Calculated properties

alpha-quartz silicon(IV) oxide (P3₂21), Al-Sn pair (AlSi–SnSi), net spin 0 μB at charge -1 and 1 μB at charge -2 by DD-r2SCAN (remark: the same atoms are lower as another defect; the pair isn't bound at some charges; such values missed their lab check) → optical ionization energy (vertical) for electron detrapping from charge -2 3.63 eV, classical (Franck-Condon) emission energy for radiative hole capture at charge -2 6.95 eV
bixbyite diindium trioxide (Ia3̄), Zn-vacancy pair (ZnIn–VIn), on the In site with 6 O neighbours at a mean 2.18 Å and the In site with 6 O neighbours at a mean 2.19 Å, net spin 2 μB at charge 0 and 1 μB at charge -1 by HSE06 (remark: such energies were too low in their lab check) → optical ionization energy (vertical) for electron detrapping from charge -1 2.29 eV
Si (elemental silicon), Au-N pair (AuSi–NSi), net spin 2 μB at charge 0 and 1 μB at charge -1 by r2SCAN (remark: the spin is unsure; such energies were too low in their lab check) → optical ionization energy (vertical) for electron detrapping from charge -1 0.37 eV, classical (Franck-Condon) emission energy for radiative hole capture at charge -1 0.40 eV
anatase (titanium(IV) oxide), substitutional Ni impurity at the Ti site (NiTi), net spin 1 μB at charge +1 and 0 μB at charge 0 by HISS (remark: the same atoms are lower as another defect; a lower electronic state was found; the host also self-traps holes; such values missed their lab check) → E_opt (vertical), hole photoionization to the valence band from charge +1 2.87 eV
monoclinic zirconium(IV) oxide (P2₁/c), substitutional F impurity at the O site (FO), on the O site with 3 Zr neighbours at a mean 2.09 Å, net spin 0 μB at charge +1 and 1 μB at charge 0 by HISS (remark: such values missed their lab check) → optical ionization energy (vertical) for electron detrapping from charge 0 1.28 eV
monoclinic hafnium(IV) oxide (P2₁/c), Ba-Ta pair (BaHf–TaHf), net spin 1 μB at charge +2 and 0 μB at charge +1 by r2SCAN (remark: one charge would lose its carrier to a band; the host also self-traps holes; such energies were too low in their lab check) → E_opt (vertical), hole photoionization to the valence band from charge +2 1.10 eV
HfZrO₄ (hafnium zirconate) (Pc), vacancy-vacancy pair (VO–VZr), on the O site with 2 Hf + 1 Zr neighbours at a mean 2.11 Å, net spin 0 μB at charge +2 and 1 μB at charge +1, in a metastable form at charge +2 by r2SCAN (remark: a lower electronic state was found; one charge would lose its carrier to a band; the host also self-traps holes; such energies were too low in their lab check) → E_opt (vertical), hole photoionization to the valence band from charge +2 1.35 eV
4H-carborundum, Si-H pair (Si_C–Hᵢ), on the hexagonal site of C, net spin 0 μB at charge +1 and 1 μB at charge 0, in a metastable form at charge +1 by HSE06 (remark: one charge is never the lowest (negative U); such energies were too low in their lab check) → optical ionization energy (vertical) for electron detrapping from charge 0 2.06 eV, classical (Franck-Condon) emission energy for radiative hole capture at charge 0 1.08 eV